At the dielectric-dependent range-separated hybrid r²SCAN level, P on S's site in free-standing monolayer MoS2 (2H) under 2% biaxial compression (remark: a charge is only barely stable) shows a favoured charge state q for E_F in the middle of the gap of -1 e, a maximum stable charge state of 1 e and a most negative stable charge state of -1 e.

At the dielectric-dependent range-separated hybrid r²SCAN level, I adatom on a freestanding 2H-MoSe2 monolayer shows a favoured charge state q for E_F in the middle of the gap of 0.00 e, a maximum stable charge state of 1 e and a most negative stable charge state of -1 e.